Computed values

Q: What does RPBE ΔSCF on r2SCAN+rVV10 geometries give for an S atom (bonded to 2 C) of gaseous thiophene (isolated molecule)?
A: The S 2p3/2 core-electron binding energy (CEBE) relative to vacuum after calibration to a single measured line is 169.78 eV and the S 2p3/2 CLS relative to S coordinated to 2 H in an isolated H2S molecule is -0.42 eV.

Task: estimate the PBEsol ΔSCF on r2SCAN+rVV10 geometries result for an S atom (bonded to 3 O and C) of intact adsorbed MeSO3H on pristine Ru(0001) (surface coverage 0.99 nm⁻²) (remark: its lab check passed, but had no case like this; at best metastable, as a reacted form is lower).
Answer: Fermi-referenced S 2p3/2 XPS binding energy calibrated to a single measured peak 168.78 eV

Q: What does r2SCAN ΔSCF on r2SCAN+rVV10 geometries give for an S atom (in O2S; bonded to 2 O, and to Si of the surface) of reacted SO2 (inserted into a surface Si-Si bond) on Si(100)-(2×1), with one H on each dimer atom (coverage 0.85 per nm²) (remark: its lab check passed, but had no case like this; other products may be lower; less sure, as electrons probably drifted into a level that the hole pulls down)?
A: The sulfur 2p3/2 ionisation energy referred to the adsorbate-free surface's vacuum level after calibration against a single measured line is 170.00 eV.

Task: estimate the RPBE ΔSCF on r2SCAN+rVV10 geometries result for an S atom (in C2H5S; bonded to C, and to 4 Ta of the surface) of reacted EtSH (split into C2H5S (on Ta) and H (on Ta)) on pristine Ta(110) (surface coverage 0.81 nm⁻²) (remark: its lab check passed, but had no case like this; other products may be lower).
Answer: Fermi-referenced S 2p3/2 XPS binding energy calibrated to a single measured peak 163.10 eV